Simulation summary

Formula, Symmetry, Functional, Formation energy [eV per atom]
LiOsPt2, P-6m2, DFT-r2SCAN, -0.11
BaTb2ZnO5, Pnma, DFT-r2SCAN, -3.17
Rb2HgSnSe4, I-42m, DFT-r2SCAN, -0.88
Tl2In2V2O7, P-3m1, r2SCAN+rVV10, -1.82